- Li5DyS4 [R-3m]: r2SCAN E_f -1.72 eV per atom
- BaLaTi2O6 [Fm-3m, no. 225]: r2SCAN E_f -3.47 eV per atom